Formula, Symmetry, Case, Functional, Remark, net magnetic moment μ [μ_B/atom]
ZrTiSn, "I4/mmm, tetragonal", "(100) slab, 4.0 Å film", r2SCAN meta-GGA, doubtful, 0.5